[rSCAN] aluminum, (0 0 1) surface plane, 12.0 Å film: density of states within about 0.2 eV of the Fermi energy = 0.384 states/eV per atom
[HSE06] Hf₅Ir₃ (space group P6₃/mcm, No. 193): density of states within about 0.4 eV of the Fermi energy = 0.697 states/eV per atom
[r2SCAN] Cr₄AuGaC₂ (space group P6̄m2, No. 187), (112̄0) surface plane, 7.1 Å film (remark: doubtful): E_surf = 1.46 J/m2
[PBEsol] ordered Mg₀.₄Zn₀.₆Se (space group I4̄m2, No. 119), (1 0 0) surface plane, 4.1 Å film: ionization energy = 6.01 eV
[TPSS] AlB2-type TiB2 (space group P6/mmm), N substituting for B, 1 in 16: density of states within about 0.4 eV of the Fermi energy = 0.262 states/eV per atom
[SevenNet-0+D3(BJ) (machine-learned potential)] Y₃Sc₂InN₆ (space group Cm, No. 8), point defect C_N (next to 2 In, 3 Sc and 1 Y), 1 in 12: energy of substitution = 2.48 eV
[PBEsol] Sc₄GeTe₃ (space group Cmmm, No. 65), point defect I_Te (site 2 of 2), 1 in 12: density of states within about 0.4 eV of the Fermi energy = 0.506 states/eV per atom
[HSE06] RuPdGaAl (space group Pmmm), Cd substituting for Ga, 1 in 8: energy of substitution = 1.18 eV
[HISS] SrHOI (space group P6₃mc, No. 186), (112̄0) surface plane, 8.4 Å film: calculated Eg^dir = 5.129 eV
[SCAN+rVV10] PbRuO₃ (space group P2₁/m, No. 11): ΔEf = -1.15 eV/atom
[PBEsol] CoCu (space group R3̄m, No. 166): elastic stiffness c12 = 144.1 GPa, elastic stiffness c13 = 107.7 GPa, elastic stiffness c33 = 358.0 GPa, elastic stiffness c44 = 66.58 GPa, maximum local spin moment = 1.602 μ_B, VRH Poisson's ratio = 0.309
[r2SCAN+D3(BJ)] In3GaTe2Se2 (space group Pm): average volume per atom = 31.5 Å³ per atom
[r2SCAN+rVV10+SOC] CsAuC2 (space group P4/mmm), (110) surface, 16.7 Å film: ionization energy = 4.39 eV
[HSE06] La₂ZnPtO₆ (space group R3̄, No. 148): calculated Eg^dir = 3.526 eV
[r2SCAN] Cm₃CdO₄ (space group Pm3̄m, No. 221) (remark: not the ground state): magnetic moment = 2.68 Bohr magnetons per atom
[r2SCAN] Rh₂PtIn (space group P4/mmm, No. 123), point defect Pt_Rh⁰, 32-atom cell: avg. 1NN radial relaxation around the defect (+ outward, − inward) = 0.013 Å, largest displacement of a host atom = 0.018 Å
[HSE06] ordered Ti₂Ga₀.₅Al₀.₅N (space group P6̄m2, No. 187), (112̄0) surface plane, 7.4 Å film (remark: doubtful: it includes the strain energy of another functional's geometry): E_surf = 2.34 J/m2
[DD-r2SCANH] K2Sb2SeTe3 (space group P1): calculated maximum gap around the Fermi energy = 1.867 eV, calculated E_LUMO − E_HOMO = 1.867 eV
[HSE06] Ti₂FePtSb₂ (space group I4̄2d, No. 122), (1 1 0) surface plane, 4.3 Å film: calculated energy band gap = 0.92 eV
[HSE06] Tl₂HgBr₄ (space group C2/m, No. 12): average volume per atom = 37.4 Å³ per atom
[PBEsol+D4] AuInTe2 (space group Pccm), sheet, 1 layer: ionization energy = 5.45 eV
[HSE03+SOC] WMoAl2 (space group P4mm), (110) surface, 11.4 Å film (remark: doubtful: it includes the strain energy of another functional's geometry): E_surf = 2.04 J/m2
[HSE06] ordered AgInSe₀.₇₅S₁.₂₅ (space group P1, No. 1): average distance from Se to its 4 nearest neighbors = 2.636 Å
[r2SCAN] BeHg₂Te₃ (space group Cmc2₁, No. 36), (1 0 0) surface plane, 19.6 Å film: E_surf = 0.13 J/m2
[SevenNet-0 (machine-learned potential)] BeY3CrS7 (space group P63), neutral S vacancy (site 3 of 3), 24-atom cell, from the pure elements (remark: not the ground state): defect formation enthalpy ΔHf = 2.30 eV
[r2SCAN] Rb₄AuI₂Cl (space group P2/m, No. 10), point defect F_Cl, 1 in 4: energy of substitution = -0.70 eV
[HSE06] nickel diselenide, point defect Se_Ni⁰ in a sheet, 36-atom cell, Se-rich: defect formation enthalpy ΔHf = 1.14 eV
[PBEsol] Y₅TiN₆ (space group C2/m, No. 12) (remark: without LO-TO splitting): maximum zone-center phonon frequency (no LO-TO splitting) = 584 cm⁻¹
[PBEsol] MgAg₅Zn (space group P4/mmm, No. 123), point defect Zn_Ag⁰ (11-fold site), 28-atom cell: density of states within about 0.4 eV of the Fermi energy = 0.307 states/eV per atom
[SevenNet-l3i5 (machine-learned potential)] Ti₃Fe₅RuSi₃ (space group Imm2, No. 44): GH = 61.07 GPa, Hill-averaged Young's modulus = 168.2 GPa, highest zone-center phonon frequency of the computed cell = 349.2 cm⁻¹, enthalpy of mixing ΔH_mix from the Fm3̄m end members TiFe₂Si and TiRu₂Si = 55.90 meV/atom, VRH Poisson's ratio = 0.377, polycrystalline P-wave velocity = 6.621 km/s
[PBEsol] MnPt₅ (space group C2/m, No. 12) (remark: not the ground state): density of states within about 0.4 eV of the Fermi energy = 1.109 states/eV per atom, spin polarisation of the electronic states near the Fermi level = 24.33 %, GH = 82.59 GPa, Hill-averaged Young's modulus = 223.5 GPa, maximum local spin moment = 3.718 μ_B, VRH Poisson's ratio = 0.353
[r2SCAN] ordered BaScAuTe₀.₅Se₂.₅ (space group Pm, No. 6): average volume per atom = 27.1 Å³ per atom